[HSE06 hybrid DFT] alpha-Al2O3 (space group R-3c), N_O–Zn_Al center, charge +1, spin 1/2, about C1 symmetry, nucleus: Zn with 4 O at 1.84 to 2.01 Å and 1 N at 2.22 Å, part of the defect, 2.22 Å from the atom with the most spin (remark: this charge is never the stable one): quadrupole coupling eQVzz/h of ⁶⁷Zn = -27.9 MHz, field-gradient asymmetry η = 0.15, net spin on the atom (in its Voronoi cell) = 0.021 electrons, net s spin on the atom (in its PAW sphere) = -0.004 electrons, net p spin on the atom (in its PAW sphere) = -0.004 electrons, net d spin on the atom (in its PAW sphere) = 0.026 electrons
[r2SCAN on HSE06 geometries] B4 ZnO, Na_Zn–Na_Zn center, charge -1, spin 1/2, about Cs symmetry, nucleus: Zn with 4 O at 1.92 to 1.99 Å, 3.08 Å from the atom with the most spin: quadrupole coupling eQVzz/h of ⁶⁷Zn = -7.58 MHz, net spin on the atom (in its Voronoi cell) = 0.002 electrons
[DD-PBE0 on HSE06 geometries] monoclinic Ga2O3, Ca_Ga–Zn_Ga center, charge -1, spin 1/2, on the Ga site with 4 O at a mean 1.84 Å and the Ga site with 6 O at a mean 2.00 Å, about C1 symmetry, nucleus: Zn with 4 O at 1.88 to 1.97 Å, part of the defect, 1.97 Å from the atom with the most spin: quadrupole coupling eQVzz/h of ⁶⁷Zn = 28.6 MHz, net spin on the atom (in its Voronoi cell) = 0.006 electrons
[r2SCAN on HSE06 geometries] InGaZnO4 (space group P2/m), N_O–W_In center, Ga and Zn ordered in rows, charge +1, spin 1/2, on the In site with 6 O at a mean 2.19 Å and the O site with 1 Ga and 3 In at a mean 2.15 Å, about Cs symmetry, nucleus: Zn with 4 O at 1.96 to 2.02 Å, 3.64 Å from the atom with the most spin, mean of 2 alike (remark: sensitive to the k-mesh): quadrupole coupling eQVzz/h of ⁶⁷Zn = 5.38 MHz, net spin on the atom (in its Voronoi cell) = 0.002 electrons